1. Ga2Li2S3Te (C2, no. 5): r2SCAN+rVV10 formation energy -1.05 eV per atom
2. MgIn2N2 (R-3m): r2SCAN+rVV10 formation energy -0.40 eV per atom
3. Pt7Sn8TcS8 (P1): r2SCAN formation energy -0.58 eV per atom
4. AgPbCuTe3 (P21/m): r2SCAN+rVV10 formation energy -0.12 eV per atom
5. AuCd15Hg16O16Se16 (P1, no. 1): r2SCAN formation energy -0.58 eV per atom
6. sodium lead sulfide Na2Pb2S3 (R-3m, no. 166): r2SCAN+rVV10 formation energy -0.91 eV per atom
7. hafnium copper germanide Hf15CuGe16 (Cm, no. 8): PBEsol formation energy -0.64 eV per atom
8. intermetallic Zr8MnCu (P-3m1, no. 164): r2SCAN formation energy 0.10 eV per atom
9. GaO3Si (P-31m, no. 162): PBEsol formation energy -2.35 eV per atom
10. intermetallic Li2Cu3Ga (R-3m, no. 166): r2SCAN formation energy -0.17 eV per atom
11. calcium indium nitride Ca2InN (Cmcm, no. 63): r2SCAN formation energy -0.84 eV per atom
12. GePd5Sb (P63cm, no. 185): r2SCAN+rVV10 formation energy -0.45 eV per atom
13. mercury tin sulfide HgSnS3 (Cc, no. 9): r2SCAN formation energy -0.29 eV per atom
14. bismuth indium niobium oxide Bi2InNbO7 (Pmma, no. 51), no spin: HSE06 formation energy -1.73 eV per atom
15. hafnium titanium arsenide HfTi2As (Cmcm, no. 63): r2SCAN formation energy -0.77 eV per atom
16. B2O6SnZn (R-3, no. 148): r2SCAN formation energy -2.20 eV per atom
17. barium indium oxide Ba3In4O9 (R32, no. 155): r2SCAN formation energy -2.24 eV per atom
18. In7Mg8S4SbSe16 (P3m1, no. 156): HSE06+D3 formation energy -0.96 eV per atom
19. CaFe2As2 (I4/mmm): r2SCAN formation energy -0.58 eV per atom
20. PdSeTe (P3m1, no. 156): optB86b-vdW formation energy -0.32 eV per atom
21. hafnium vanadium oxide HfV3O9 (P21/c, no. 14): r2SCAN+U formation energy -2.69 eV per atom
22. ScSe3 (Cmcm): vdW-DF-cx formation energy -1.09 eV per atom
23. thulium bismuth oxide TmBiO3 (R3c, no. 161): r2SCAN formation energy -2.61 eV per atom
24. intermetallic Ag4Zn3Al2 (P-1, no. 2): r2SCAN formation energy -0.04 eV per atom